inverse Heusler CoFe2Si | r²SCAN | volume 10.8 Å³/atom